Within r²SCAN+U shifted to the HSE06 gap, Ag4Ni3Sb2O10 (C2/m) is found to have a refractive index at 589 nm normal to the ab plane of 2.14, a RI at 589 nm (along b) of 2.22 and a refractive index n along [100] at λ = 589 nm of 2.23.
CaFeP2O7 (P21/c) was studied in r²SCAN+U shifted to the HSE06 gap, where its 589 nm index of refraction with vibration direction nearly normal to (001) equals 1.68, its 589 nm refractive index along an indicatrix axis inclined at 3° to a equals 1.70 and its RI at 589 nm (along b) equals 1.71.
Within r²SCAN+rVV10 shifted to the HSE06 gap, Rb3BAs2 (C2/c) is found to have a RI at 589 nm (along b) of 2.09, a n (λ = 589 nm, E at 51° to c) of 2.09 and a 589 nm refractive index along an indicatrix axis inclined at 30° to a of 3.16.
Within r²SCAN shifted to the HSE06 gap, Li4DyEr3S8 (R-3m) is found to have an ordinary index no at 589 nm (E ⊥ c) of 2.48 and an index of refraction along c at a wavelength of 589 nm of 2.36.
Cs2GeCl4 (I4/mmm) was studied in r²SCAN+rVV10 shifted to the HSE06 gap, where its ordinary index no at 589 nm (E ⊥ c) equals 2.65 and its index of refraction along c at a wavelength of 589 nm equals 1.91.
Within r²SCAN shifted to the HSE06 gap, Na2Cu2(P2O7)F2 (C2/c) is found to have a 589 nm refractive index along an indicatrix axis inclined at 24° to a of 1.61, a RI at 589 nm (along b) of 1.62 and a n (λ = 589 nm, E at 33° to c) of 1.64.
Within r²SCAN+rVV10 shifted to the HSE06 gap, BiPuCl6 (R-3) is found to have an ordinary index no at 589 nm (E ⊥ c) of 1.91 and an index of refraction along c at a wavelength of 589 nm of 1.92.
Within r²SCAN shifted to the HSE06 gap, Pb4CdF10 (R-3m) is found to have an ordinary index no at 589 nm (E ⊥ c) of 1.79 and an index of refraction along c at a wavelength of 589 nm of 1.80.
AgV(SO4)2 (C2/m) was studied in r²SCAN+U shifted to the HSE06 gap, where its 589 nm refractive index along an indicatrix axis inclined at 19° to a equals 1.72, its RI at 589 nm (along b) equals 1.78 and its n (λ = 589 nm, E at 20° to c) equals 1.79.
Y3ReO7 (C2221) was studied in r²SCAN shifted to the HSE06 gap, where its refractive index n along [100] at λ = 589 nm equals 2.15, its RI at 589 nm (along b) equals 2.31 and its index of refraction along c at a wavelength of 589 nm equals 2.23.
TlPbBiCl6 (P-31c) was studied in r²SCAN shifted to the HSE06 gap + SOC, where its ordinary index no at 589 nm (E ⊥ c) equals 2.16 and its index of refraction along c at a wavelength of 589 nm equals 2.13.
Within r²SCAN+rVV10 shifted to the HSE06 gap, C20H28Na2O26Zn (C2/m) is found to have a 589 nm refractive index along an indicatrix axis inclined at 22° to a of 1.48, a n (λ = 589 nm, E at 34° to c) of 1.84 and a RI at 589 nm (along b) of 1.86.